First-principles data

r2SCAN+rVV10 run on α-cristobalite SiO2(101) with 4.9 single silanols per nm², reaction O-SiH3* + glycol → O-SiH2(OCH2CH2OH)* + H2 (co-reactant's ligand exchange; following O-H* + SiH3(NiPr2) → O-SiH3* + HNiPr2; the grafted Si is bonded to one O of the surface), 1.63 nm² cell finished: product bond length r(Si–O) for the newly formed bond = 1.65 Å, product bond length r(H–O) for the newly formed bond = 0.98 Å